Computed values

crystal, space group, case, functional, result
Au₂BaP₄, Fddd, at 6 GPa, HSE, computed electronic band gap 0.74 eV
Al₃In₂N₃P₂, R3m, -1.5% uniaxial strain along [0001], r²SCAN, electronic DOS in a window of about ±0.2 eV centered on the Fermi energy 0.061 states/eV per atom; energy relative to the unstrained structure 2.784 meV per atom; stress along the uniaxial loading direction (positive for tension) -3.633 GPa